Computed values

InNbO4 (space group P2/c), (010) surface, 11.6 Å film
functional: SCAN+rVV10
E_vac − E_CBM: 3.6 eV

Y2CoMnO6 (space group P21/c), (010) surface, 11.1 Å film
functional: HSE12s
remark: doubtful: this k-mesh is coarse for a metal
E_vac − E_CBM: 4.7 eV